DFT results

crystal	symmetry	functional	result
Pd₆Ca₄Ge₇	Im3̄m	r²SCAN	density 6.66 g/cm³; energy above competing phases 51 meV/atom; cohesive energy 4.23 eV/atom; states at Fermi level 0.28 per eV per atom
ScTi2Ir2B2	Cmmm	r²SCAN	density 10.30 g/cm³; energy above competing phases 34 meV/atom; cohesive energy 6.75 eV/atom; states at Fermi level 0.32 per eV per atom
CoNaK₂F₆	Immm	r²SCAN+U	density 3.25 g/cm³
MoTl₂Se₄	I4̄2m	r²SCAN	density 5.73 g/cm³; energy above competing phases 59 meV/atom; cohesive energy 3.32 eV/atom